Simulation summary

Q: What does a mean-field microkinetic model on rev-vdW-DF2 (worse than guessing on published processes) give for thermal atomic layer deposition of Rh on Rh(211) from Rh(CH2CHCH2)(CO)2 and HCOOH, with Rh(CH2CHCH2)(CO)2 dosed first (doses: 10 Pa for 2 s then 100 Pa for 10 s, with 5 s purges) (remark: this model missed its lab check; every site acts as a step edge in the model; the precursor already loosens a ligand as it lands; the model has no sink for the precursor's carbon, so any that stays limits growth; rests on which adsorbates are assumed to crowd each other; the precursor may go on decomposing, so the real window may end far lower; the film may be impure)?
A: The onset temperature of the ALD window in a scan from 50 to 400 °C is 350 °C.